Calculated properties

According to RPBE on rescaled r²SCAN geometries, decohesion at a (111) layer of iron atoms substituting for iridium in Ir (Fm-3m) (3.91 Fe per nm² or 1 per 4 primitive cells of the plane, neutral cell, cut between atomic planes 2.22 Å apart) (remark: not checked against measurements) has a relaxed W_sep (total for the two surfaces) of 4.21 J m-2.